Q: What does rev-vdW-DF2//r²SCAN+rVV10 give for tricarbonyl(trimethylenemethane)ruthenium adsorbed on a full inhibitor layer of CF3COOH (bound by CF3COOH + NH2* → C2O2F3* + NH3; 3.4 per nm²), less one molecule per cell, on amorphous Si3N4 with 4.3 NH2 and 4.3 NH per nm² (1.16 nm² cell) (remark: not checked against measurements; one patch of a glass that a learned potential made; the slab has a lower form)?
A: The molecular adsorption energy (negative if bound) is -0.60 eV.

Q: What does r²SCAN+rVV10 give for one Au atom on free-standing monolayer 1H-MoS₂ with one S vacancy in the top face, under 2% biaxial tensile strain (at the highest point of the minimum-energy path through the sheet)?
A: The height above the sheet's mid-plane is -2.16 Å, the Bader charge of Au is 0.10 e, the Hirshfeld moment of Au is 0.02 μB, the net spin moment is 1 μB, the shortest Au-S distance is 2.22 Å and the shortest Au-Mo distance is 2.61 Å.

Q: What does HSE06 + Boltzmann transport with a constant mean free path give for LiPdIn2 (space group Fm-3m) (r2SCAN structure) (remark: the same calculation in r2SCAN missed its lab check)?
A: The ordinary weak-field Hall coefficient at 295 K (negative if electron-like) is 2.22 ×10⁻¹⁰ m³/C.

Q: What does r²SCAN + Landauer transport give for NiSi (MnP-type) (101) twin GB with O interstitials (solute coverage 0.99 atoms/nm²) (remark: this method missed its lab check on pure metals' clean boundaries; a lower structure may exist; may not be converged)?
A: The specific resistance added to the clean boundary's is 0.34 fΩ m², the specific resistance is 2.02 fΩ m², the mean electron reflection probability is 55.7 % and the Landauer conductance per area is 0.2762 ×10¹⁵ S/m².

Task: estimate the PBEsol + non-self-consistent spin-orbit coupling on rescaled r²SCAN geometries result for a free-standing 0.82 nm diameter [110] nanowire of WSi2 (space group I4/mmm) (18 atoms per repeat, as W6Si12, 300 K, current along the wire) (remark: not checked against measurements; partly reconstructed from the ideal cut).
Answer: ballistic conductance 2.72 G₀, ballistic conductance per cross-sectional area 0.397 ×10¹⁵ S/m², ratio to the bulk's ballistic conductance per area 3.01 and ratio to the bulk's conductivity (at the same constant relaxation time) 1.14

Q: What does r²SCAN+rVV10 give for wurtzite GaN doped with 25% Sc on the cation sites, with the dopants aligned in continuous columns along the c axis (unstrained single-domain Ga₃₆Sc₁₂N₄₈ supercell) (remark: this method missed its lab check)?
A: The piezoelectric constant d33 is 7.5 pm/V, the piezoelectric constant d31 is -3.1 pm/V, the piezoelectric constant d15 is -3.5 pm/V and the piezoelectric constant d33,f of a clamped film (along c) is 4.89 pm/V.

Task: estimate the optB88-vdW//rev-vdW-DF2 result for the surface reaction CF₃CO_ads → CF₃_ads + CO_ads over Rh(111) (remark: not checked against measurements).
Answer: reaction energy (each species adsorbed separately) -0.89 eV

Q: What does transition-state theory on optB88-vdW//r²SCAN+rVV10 (no better than guessing on published processes) give for the initial uptake of tricarbonyl(trimethylenemethane)ruthenium after the inhibitor acetylacetone (enol) (100 Pa; a layer with a one-molecule gap in each cell wherever it stays) on clean TiN(100) versus amorphous SiO₂ with a surface OH density of 4.1 per nm² (precursor gas at 10 Pa) (remark: r2SCAN+rVV10 missed its lab check on sticking probabilities; first steps on ideal surfaces, not a film's selectivity; one patch of a glass that a learned potential made; the reference surface relaxed to a lower form; the slab has a lower form; this approach missed its lab check on selectivity; uptake on TiN(100) may be too low)?
A: The log10 of the uptake rate on TiN(100) over that on SiO2 (150 °C) is -24.4.

Q: What does scalar-relativistic Hartree-Fock give for the P–Ga pair (neutral atoms, isolated) (lowest state found, E(AB) − E(A) − E(B)) (remark: not checked against measurements)?
A: The interaction energy (0.5 Å apart) is 916.6 eV, the interaction energy (0.6 Å apart) is 522.2 eV, the interaction energy (0.7 Å apart) is 293.3 eV, the interaction energy (0.8 Å apart) is 172.0 eV, the interaction energy (0.9 Å apart) is 106.5 eV and the interaction energy (1 Å apart) is 68.95 eV.

Q: What does rev-vdW-DF2 give for an adlayer of atomic Cl on Al/Ir-terminated IrAl(110) (1.02 nm² cell) (remark: not checked against measurements; lies above a mixture of thinner and denser layers in rev-vdW-DF2)?
A: The mean formation energy per adsorbate (10.8 per nm², against Cl2(g)) is -1.49 eV.

Task: estimate the r²SCAN+rVV10 result for the band of the antisymmetric Ge-H stretch of GeH3 bonded to Ge (mixed with the antisymmetric Ge-H stretch of GeH3 bonded to Si; 2 modes per cell) at the reacting site after the step Ge2H6(g) → GeH3* + GeH3* (at neighbouring atoms of two dimers in one row (bare Si and bare Ge)) on otherwise H-covered Si(001)-2×1 (2.4 nm² cell) (remark: the product may have lower forms).
Answer: mean length of the stretching bonds 1.529 Å, Cartesian force constant between the bond's two atoms (along the bond) 15.8 eV/Å² and share of the named motion in the band 71 %

Task: estimate the ωB97M(2)//PBE0-D3(BJ) result for the gas-phase reaction SiH3(NEt2) → SiH(NEt2) + H2.
Answer: reaction enthalpy at 298 K 145.7 kJ/mol

Task: estimate the HSE06 result for W substituting for Hf (WHf) in monoclinic HfO₂ (space group P2₁/c) (charge -1, spin 3/2, about C1 symmetry, nucleus: O with 2 Hf at 2.03 to 2.11 Å and 1 W at 2.11 Å, 2.11 Å from the atom with the most spin).
Answer: isotropic ¹⁷O hyperfine coupling a 2.45 MHz, axial ¹⁷O hyperfine coupling b (A∥ = a + 2b) 1.34 MHz, quadrupole coupling eQVzz/h of ¹⁷O -2.20 MHz, field-gradient asymmetry η 0.54, net spin on the atom (in its Voronoi cell) 0.086 electrons and net s spin on the atom (in its PAW sphere) -0.001 electrons

Q: What does RPBE//rev-vdW-DF2 give for scission of CH₃C(CH)OH* into CH₃C(CH)O* and H* on Si-terminated MnP-type RhSi(011) (cell axes ordered b < a < c) (remark: not checked against measurements)?
A: The reaction energy (each species adsorbed separately) is -0.57 eV.

Q: What does HSE06 on r²SCAN+rVV10 geometries give for non-polar orthorhombic (Pbcn) Hf0.5Zr0.5O2 with Y on 6.25% of the cation sites and Ta on 6.25% of the cation sites (stress-free, one quasi-random Hf14Zr14Y2Ta2O64 cell) (remark: not checked against measurements)?
A: The computed band gap (counting any defect levels) is 5.84 eV.

Q: What does ωB97M-V/SMD//B3LYP-D4 with 12 explicit outer waters give for the binding of neutral C₂H₂O₄ to [NbO(OH)₃(H₂O)₂] in water yielding [NbO(C₂O₄)(OH)(H₂O)₂] and 2 H₂O (ligand, in any protonation state: oxalate) (remark: not checked against measurements, and ωB97M-V/SMD's mean absolute error on binding constants is 1.8 log units)?
A: The log10 of the equilibrium constant at 25 °C is 8.2 and the standard Gibbs energy of reaction at 25 °C is -46.8 kJ/mol.

Task: estimate the HSE06 on r²SCAN geometries result for a Ga atom (neighbours O at 1.81, 1.83, 1.86 and 1.91 Å; nearest metal Zn at 2.91 Å; 3.21 Å from the defect) at interstitial H (charge 0; as H on metal; nearest metals Zn at 1.7 Å, Zn at 1.9 Å, Zn at 2.9 Å, Zn at 3.0 Å and Ga at 3.1 Å) in amorphous gallium zinc oxide with an atomic Ga:Zn ratio of 1:2 (remark: a learned potential made the glass; this method's Ga and In couplings were 30 to 70% too small in two measured radicals; the isotropic part lacks core polarization; this form is never the stable one in HSE06).
Answer: isotropic ⁶⁹Ga hyperfine coupling -33.5 MHz, principal ⁶⁹Ga hyperfine value (smallest in size) -31.8 MHz, principal ⁶⁹Ga hyperfine value (middle in size) -34.1 MHz and principal ⁶⁹Ga hyperfine value (largest in size) -34.7 MHz

Task: estimate the BEEF-vdW on rescaled rev-vdW-DF2 geometries result for Ni in place of one Si atom in the top plane of the Ru/Si-terminated CsCl-type RuSi(110) surface (remark: the same calculation in rev-vdW-DF2 missed its lab check on pure metals).
Answer: substitution energy (Ni taken from ferromagnetic solid Ni, Si returned to solid Si) 1.50 eV and segregation energy (from the like site 4.2 Å deep, negative if this site is favored) 0.16 eV

Task: estimate the r²SCAN with a full core hole result for a random O atom in amorphous indium gallium zinc oxide with an atomic ratio of In:Ga:Zn = 1:2:1 (pristine) (remark: such values missed their lab check; a learned potential made the glass).
Answer: onset of the O K-edge absorption (where the cross-section reaches 0.25 Mb, with 1 eV broadening, calibrated to ZnO's measured peak, mean over 32 sites) 532.28 eV, onset of the O K-edge absorption (where the cross-section reaches 0.25 Mb, with 1 eV broadening, calibrated to ZnO's measured peak, lowest of 32 sites) 531.06 eV, onset of the O K-edge absorption (where the cross-section reaches 0.25 Mb, with 1 eV broadening, calibrated to ZnO's measured peak, highest of 32 sites) 533.23 eV, scatter (1σ) of the onset of the O K-edge absorption (over 32 sites) 0.53 eV, onset of the O K-edge absorption (where the cross-section reaches 0.25 Mb, with 1 eV broadening, calibrated to ZnO's measured peak, mean over the 3 sites where it's bonded to 2 Ga and 1 Zn) 532.61 eV and onset of the O K-edge absorption (where the cross-section reaches 0.25 Mb, with 1 eV broadening, calibrated to ZnO's measured peak, mean over the 4 sites where it's bonded to 2 In and 1 Ga) 531.70 eV

Q: What does B2GP-PLYP-D3(BJ)//ωB97X-D3(BJ) give for the gas-phase dissociative ionization e⁻ + Rh(MeCp)(C2H4)2 → Rh(MeCp)(C2H4) + C2H4⁺ + 2 e⁻ (remark: not checked against measurements)?
A: The thermochemical threshold energy at 0 K is 12.11 eV.

Q: What does r²SCAN+rVV10 give for an N atom (in C8H19MoN2O; bonded to C and Mo; accepting an H bond from O) of the adsorbed product of the step O-Mo(NtBu)2(NMe2)* + H2O → O-Mo(NtBu)2(OH)* + HNMe2 (earlier: Mo(NtBu)2(NMe2)2 binds at O-H and loses NMe2 as HNMe2) on (101)-oriented α-cristobalite SiO₂ with a single-silanol surface concentration of 4.9 × 10¹⁴ cm⁻² (surface coverage 0.61 nm⁻²) (remark: the product may have lower forms)?
A: The bond length N-C is 1.45 Å, the bond length N-Mo is 1.75 Å, the hydrogen-bond length from H to its acceptor (accepted from O) is 2.20 Å and the height above the adsorbate-free surface's top heavy atom is 2.1 Å.

Task: estimate the PBE0-D3(BJ) result for gaseous MoO(NH2)4.
Answer: Mo-O distance (centre to ligand) 1.672 Å, shortest Mo-N distance (centre to ligand) 1.961 Å, longest Mo-N distance (centre to ligand) 1.980 Å, intrinsic atomic orbital charge on the central Mo 1.73 e and Bader charge on the central Mo 2.63 e

Task: estimate the ωB97M-V/SMD//B3LYP-D4 with 12 explicit outer waters and a learned potential's vibrations result for the aqueous conversion of [Al(C4H3O6)(H2O)3] (octahedral, singlet, ligand bound by 1 alcohol O and 2 carboxyl O, protonated at alcohol O) to [Al(C4H4O6)(OH)(H2O)2] (octahedral, singlet, ligand bound by 1 alcohol OH and 2 carboxyl O, protonated at alcohol O and coordinated alcohol O) (balanced by liquid water; ligand, in any protonation state: L-tartrate) (remark: not checked against measurements; unsure by about 10 kJ/mol).
Answer: standard Gibbs energy change at 25 °C 23.0 kJ/mol

Q: What does ωB97M-V/SMD//B3LYP-D4 give for the intermediate in the aqueous cleavage of the Si-O bond of Si(CH3)(OH)2-OSiH3 (a cluster model of a low-k organosilicate) by H2SO4 (3 further explicit waters, etchant at 1 mol/L, its parts already together, associative path; at this point: adduct)?
A: The Si-O Wiberg bond order (bond to the leaving group) is 0.71, the intrinsic atomic orbital charge on the central Si is 1.77 e and the intrinsic atomic orbital charge on the leaving O is -1.01 e.